r2SCAN+rVV10 shifted to the HSE06 gap run on RbSnS4 in P21/c finished: refractive index n for 589 nm light polarised at 20° to the c axis = 2.26, principal refractive index at 589 nm (42° from a) = 2.42, index of refraction along b at a wavelength of 589 nm = 2.52
r2SCAN+rVV10 shifted to the HSE06 gap run on RbLiBaCl4 in P21/m finished: index of refraction along b at a wavelength of 589 nm = 1.69, refractive index at 589 nm normal to the bc plane = 1.69, refractive index n_c at 589 nm = 1.71
r2SCAN+U shifted to the HSE06 gap run on FeIn2O4 in I41/amd finished: ordinary refractive index at 589 nm = 2.07, refractive index n_c at 589 nm = 2.06
r2SCAN+rVV10 shifted to the HSE06 gap run on CsCaSb in P4/nmm finished: ordinary refractive index at 589 nm = 2.81, refractive index n_c at 589 nm = 2.85
r2SCAN shifted to the HSE06 gap run on Bi4O5I2 in P21 finished: principal refractive index at 589 nm (23° from a) = 2.49, refractive index n for 589 nm light polarised at 33° to the c axis = 2.55, index of refraction along b at a wavelength of 589 nm = 2.57
r2SCAN+rVV10 shifted to the HSE06 gap run on C4H7BrINS2 in Cc finished: refractive index n for 589 nm light polarised at 62° to the c axis = 1.91, index of refraction along b at a wavelength of 589 nm = 2.18, principal refractive index at 589 nm (27° from a) = 2.29
r2SCAN shifted to the HSE06 gap run on Li2GaH5 in I41/amd finished: ordinary refractive index at 589 nm = 1.84, refractive index n_c at 589 nm = 1.87
r2SCAN+rVV10 shifted to the HSE06 gap run on Ba2CaAl2P4 in C2/m finished: index of refraction along b at a wavelength of 589 nm = 3.11, principal refractive index at 589 nm (30° from a) = 3.26, refractive index n for 589 nm light polarised at 50° to the c axis = 3.41